Crystal & Space group & System & Theory & Remark & Defect formation enthalpy ΔH$_{f}$ [eV] \\
\hline
NiAl$_{2}$ & P$\bar{3}$m1 & neutral H interstitial (H$_{i}$), 27-site supercell, μ_Ni at the Ni-rich limit & DFT (r2SCAN) & - & 0.3 \\
stannite copper cadmium tin sulfide & I$\bar{4}$2m & neutral Cd vacancy defect (VCd), supercell size: 32 atoms, reference: pure elements & WC & doubtful: it includes the strain energy of another functional's geometry & 2.2 \\
La$_{2}$BiO$_{2}$ & I4/mmm & neutral La vacancy defect (VLa), supercell size: 25 atoms, reference: pure elements & PET-OMAD-S (machine-learned potential) & - & 6.5 \\
MgZrInC & P-6m2 & neutral Mg-on-In antisite (next to 6 In and 6 Zr), 32-atom cell, from the pure elements & PET-OMat-S (machine-learned potential) & - & 0.9 \\
Zn$_{3}$S$_{2}$Se & P3m1 & neutral Se vacancy defect (VSe) (site 1 of 2), supercell size: 36 atoms, reference: pure elements & PBEsol+D3 & doubtful: it includes the strain energy of another functional's geometry & 3.7 \\
NbZrO$_{4}$ & P$\bar{4}$m2 & neutral interstitial Zr (Zr$_{i}$), supercell size: 24 atoms, reference: pure elements & DFT (PBE) & doubtful: it includes the strain energy of another functional's geometry & 1.3 \\
TaMoS$_{2}$Se$_{2}$ & P$\bar{6}$m2 & neutral Se antisite on the S site (SeS), supercell size: 24 atoms, reference: pure elements & PET-OMAD-S (machine-learned potential) & doubtful: it includes the strain energy of another functional's geometry & 0.3 \\
In$_{2}$GaAs$_{2}$Sb & P3m1 & neutral As vacancy defect (VAs) (next to 1 Ga and 3 In), supercell size: 24 atoms, reference: pure elements & RPBE & - & 2.3 \\
ordered PdTeSe$_{0.5}$S$_{0.5}$ & P3m1 & neutral Pd vacancy defect (VPd) (next to 6 Te), supercell size: 36 atoms, reference: pure elements & PBE+D3(BJ) & - & 1.7 \\
cubic tin telluride & - & neutral Te antisite on the Sn site (TeSn), 32-site supercell, μ_Sn at the Sn-rich limit & DFT (PBEsol) & doubtful & 1.4 \\
ordered Ga$_{0.5}$Al$_{0.5}$As$_{0.5}$Sb$_{0.5}$ & R3m & neutral Al antisite on the As site (AlAs), supercell size: 28 atoms, reference: pure elements & PW91 & doubtful: it includes the strain energy of another functional's geometry & 2.6 \\
Nb2S3Te & Pmn21 & neutral Nb vacancy (5-fold site), 24-atom cell, from the pure elements & PET-OMat-S (machine-learned potential) & doubtful: it includes the strain energy of another functional's geometry & 4.1 \\
HfTiN & Pmn2$_{1}$ & neutral Hf antisite on the Ti site (HfTi), supercell size: 24 atoms, reference: pure elements & DFT (PBE) & - & 0.2 \\
ordered MoS$_{0.5}$Se$_{1.5}$ & P3m1 & neutral Se vacancy defect (VSe) (site 3 of 3), supercell size: 24 atoms, reference: pure elements & rVV10 & doubtful: it includes the strain energy of another functional's geometry & 2.3 \\
6H-silicon carbide & - & neutral C antisite on the Si site (CSi) (site 2 of 3), 48-site supercell, μ_C at the C-rich limit & DFT (PBE) & doubtful: it includes the strain energy of another functional's geometry & 3.0 \\
ordered W$_{0.75}$Mo$_{0.25}$S$_{0.5}$Se$_{1.5}$ & Cm & neutral interstitial Mo (Mo$_{i}$), supercell size: 24 atoms, reference: pure elements & MACE-MPA-0 (machine-learned potential) & doubtful: it includes the strain energy of another functional's geometry & 2.7 \\
potassium tetrachloropalladate(II) (K$_{2}$PdCl$_{4}$) & P4/mmm & neutral Cl vacancy defect (VCl), supercell size: 28 atoms, reference: pure elements & WC & doubtful: it includes the strain energy of another functional's geometry & 2.6 \\
GeSi$_{5}$ & I$\bar{4}$m2 & neutral Ge vacancy defect (VGe), 30-site supercell, μ_Si at the Si-rich limit & PET-OMat-S (machine-learned potential) & - & 3.4 \\
ordered Si$_{2.5}$Ge$_{0.5}$C$_{2}$ & I$\bar{4}$ & neutral Ge antisite on the Si site (GeSi) (4-fold site), supercell size: 40 atoms, reference: pure elements & PET-MAD-S 1.6 (machine-learned potential) & - & 1.2 \\
CrNb$_{3}$S$_{6}$ & P6$_{3}$22 & neutral N interstitial (N$_{i}$), supercell size: 40 atoms, reference: pure elements & SevenNet-l3i5 (machine-learned potential) & - & 2.3 \\
ordered Zn$_{0.25}$Cd$_{0.75}$S & Cm & neutral S antisite on the Cd site (SCd) (site 2 of 3), supercell size: 32 atoms, reference: pure elements & SevenNet-0 (machine-learned potential) & - & 2.8 \\
ordered Hf$_{0.5}$Zr$_{0.5}$SnS$_{2}$Se$_{2}$ & P3m1 & neutral O interstitial (O$_{i}$), supercell size: 36 atoms, reference: pure elements & rev-vdW-DF2 & - & -1.3 \\
Hf$_{2}$TaC$_{3}$ & I4/mmm & neutral Hf vacancy defect (VHf), supercell size: 30 atoms, reference: pure elements & DFT (PBE) & - & 7.3 \\
ordered CuGa$_{0.5}$In$_{0.5}$O$_{2}$ & P$\bar{3}$m1 & neutral Ga vacancy defect (VGa), supercell size: 32 atoms, reference: pure elements & PET-OMat-S+D3(BJ) (machine-learned potential) & - & 6.6 \\